Computed values

Crystal  System  Method  Remark  Result
second intermediate in the aqueous cleavage of the Si-O bond of SiF3-OHf(OH)3 (a cluster model of a silicate of Hf) by HF2⁻  3 further explicit waters, etchant at 1 mol/L, associative path; at this point: adduct  ωB97M-V/SMD//B3LYP-D4  -  WBI(Si–O_leaving) 0.62; central Si atomic charge (IAO) 1.96 e; leaving-oxygen IAO charge -0.95 e
amorphous In-Ga-Zn oxide (In:Ga:Zn = 2:3:1)  O atom (bonded to 1 In, 2 Ga and 1 Zn; 3.39 Å from the defect) at an O vacancy holding one H (charge +1; as H on metal; the missing O was bonded to 1 In, 1 Ga and 1 Zn; nearest metals In at 1.7 Å, Zn at 2.1 Å, Ga at 2.4 Å, In at 3.2 Å and In at 3.4 Å)  r²SCAN  not checked against measurements; a learned potential made the glass; includes a lasting rearrangement of the glass; without the cell's charged background, about 0.2 eV higher per unit of positive charge; with the core hole its sign may differ  O 1s binding energy shift in the initial-state approximation, relative to the O mean in the pristine film 0.27 eV; O 1s binding energy shift without final-state effects, relative to the same atom in the absence of the defect -0.07 eV
interstitial O near SiO2 on Si-strained Si0.5Ge0.5(001)  1.9 Å into the amorphous SiO2 from interface 1, bonded to 2 Si at charge 0, Fermi level at the VBM of Si0.5Ge0.5, against O2 molecules  r²SCAN  one site in one model; not checked against measurements  defect formation energy in charge state 0 -4.51 eV
gaseous Se(CF3)Cl  name: chloro(trifluoromethyl)selenium  G0W0@ωB97X-D3(BJ)//ωB97X-D3(BJ)  -  ionization energy of occupied level 1, counted from the highest, degenerate levels grouped 9.9 eV; ionization energy of occupied level 2, counted from the highest, degenerate levels grouped 12.0 eV; ionization energy of occupied level 3, counted from the highest, degenerate levels grouped 13.2 eV; ionization energy of occupied level 4, counted from the highest, degenerate levels grouped 13.7 eV; ionization energy of occupied level 5, counted from the highest, degenerate levels grouped 14.4 eV; ionization energy of occupied level 6, counted from the highest, degenerate levels grouped 15.7 eV
Y-doped antipolar orthorhombic Pbca Hf0.5Zr0.5O2 with 12.5% Y on the cation sites and 3.12% charge-compensating O vacancies on the O sites  polar-phase (111) in-plane lattice, ε∥ = 0%, this phase in its lowest-energy epitaxial orientation, single quasirandom Hf14Zr14Y4O62 supercell  HSE06 on r2SCAN+rVV10 geometries  not checked against measurements  calculated band gap Eg (counting any defect levels) 5.33 eV
Al/arsenene (adatom on a free-standing β-phase monolayer)  -  r2SCAN+rVV10 with spin–orbit coupling  such values missed their lab check  transition level ε(0/+) measured from the VBM 0.75 eV; transition level ε(0/+) measured down from the CBM 1.05 eV; ε(+1/0) vs. vacuum -4.80 eV; transition level ε(-/0) measured from the VBM 1.55 eV; transition level ε(-/0) measured down from the CBM 0.25 eV; ε(0/-1) vs. vacuum -4.00 eV
amorphous HfO2 with 6.7 OH groups/nm²  N atom (bonded to 2 H and C, and to Hf of the surface) of intact adsorbed MeNH2, at a coverage of 0.84/nm²  r2SCAN ΔSCF on r2SCAN+rVV10 geometries  its lab check passed, but had no case like this; one small patch, and a learned potential made the glass  N 1s core ionization energy (relative to the vacuum level of the surface with no adsorbate, calibrated using one experimental peak) 404.91 eV
bare Ge(100), with buckled dimers (p(2×2))  gain peak (mostly the symmetric C-H stretch of CH3 bonded to N; the lower in wavenumber of 2 such) in the infrared difference spectrum (after less before, reacting groups only, field normal to the surface, 20 cm-1 line width) of the step Hf(NEtMe)4 → Hf(NEtMe)3* + NEtMe*, 1.3 nm² cell  r2SCAN+rVV10  not checked against measurements; the product may have lower forms  IR band strength gained per cell, quoted for a single line with the same peak height 69 km/mol
amorphous In-Ga-O with In:Ga = 1:5  In atom (bonded to 5 O; 2.59 Å from the defect) at interstitial H (charge -1; as a hydroxyl; nearest metals Ga at 2.4 Å, Ga at 2.5 Å, In at 2.6 Å, Ga at 3.0 Å and Ga at 3.1 Å)  r²SCAN  such values missed their lab check, which had only other elements; a learned potential made the glass; metals trap two of the electrons, and in HSE06 such forms are almost never as stable as charge +1  ¹¹⁵In quadrupole coupling C_Q (eQV_zz/h) -243 MHz; EFG tensor asymmetry 0.53
In2O3 with an amorphous structure  In atom (bonded to 5 O; 3.89 Å from the defect) at an O vacancy (charge +2; the missing O was bonded to 4 In; nearest metals In at 2.5 Å, In at 2.5 Å, In at 2.5 Å, In at 2.7 Å and In at 3.5 Å)  r²SCAN  such values missed their lab check, which had only other elements; a learned potential made the glass  ¹¹⁵In quadrupole coupling C_Q (eQV_zz/h) -218 MHz; EFG tensor asymmetry 0.70
Mg on Ni's site in amorphous Ni50Zr50  mean over sites  r²SCAN  not checked against measurements; a learned potential made the glass; only 2 sites gave a value  site-substitution energy against elemental bulk Mg and Ni 1.98 eV
NH2/NH3-terminated GaN(0001) (3:1, one adsorbate on each top Ga atom)  surface N atom (bonded to 3 H and Ga; donating 2 H bonds to N, donating an H bond to O; 0.1 Å below the adsorbate-free surface's top heavy atom) beside reacted HCOOH (split into CHO2 (with no bond to the surface) and H (on N)), at a coverage of 0.95/nm²  PBEsol ΔSCF on r2SCAN+rVV10 geometries  its lab check passed, but had no case like this; the slab has an unscreened polarization field; the slab's own field lowers the top's lines by roughly 0.2 eV against the substrate's; other products may be lower  N 1s core ionization energy (relative to the vacuum level of the surface with no adsorbate, calibrated using one experimental peak) 403.12 eV; N 1s binding energy shift relative to the substrate peak 1.97 eV
gaseous Zr(OMe)3(OSiMe3)  name: trimethoxo(trimethylsiloxo)zirconium  r2SCAN-D4//ωB97X-D3(BJ)  not checked against measurements  VIE 8.48 eV; adiabatic IE 8.47 eV
amorphous Ga-Zn-O with Ga:Zn = 5:1  O atom (bonded to 2 Ga and 1 Zn; 3.92 Å from the defect) at interstitial H (charge +1; as a hydroxyl; nearest metals Ga at 2.3 Å, Ga at 2.5 Å, Zn at 2.6 Å, Ga at 2.6 Å and Zn at 3.1 Å)  LAK on r2SCAN geometries  such values missed their lab check; a learned potential made the glass  ¹⁷O quadrupole coupling constant (C_Q) 4.80 MHz
missing Si atom close to the SiO2/Si(111) heterointerface  depth 3.8 Å in Si (interface 2), site coordinated by 4 Si  r²SCAN  one site in one model; shallow levels aren't counted; a nearby site is lower; a lower state of another sort isn't counted; includes a wider rearrangement of the stack; the defect moves or rebonds away from this site  thermodynamically stable charge state across the entire band gap of Si 0.00 e
a Ge dangling bond (backed by three Ge) near the interface of GeO2 on Ge(001)  0.9 Å into the Ge from interface 1, total charge 0, reaction: Ge-Cl + H2O → Ge-OH + HCl  r²SCAN  one path at one site in one model; the products have a lower arrangement; not checked against measurements  back-reaction barrier, Eb,rev 0.21 eV; total-energy change from initial to final state 0.75 eV